Crystal	Theory	Remark	Exchange rate per path with a surface atom at 25 °C [s⁻¹]	Exchange rate per path with a surface atom at 100 °C [s⁻¹]	Exchange rate per path with a surface atom at 250 °C [s⁻¹]	Exchange rate per path with a surface atom at 400 °C [s⁻¹]
individual Ru adatom on Cu(110) at +1.5% (tensile) in-plane biaxial strain	transition-state theory on RPBE with r2SCAN+rVV10's prefactor	not checked against measurements; the adatom is metastable, as it's lower once it enters or rearranges the surface; the prefactor is assumed, and may be tenfold off	6.6e+06	8.7e+07	1.7e+09	8.4e+09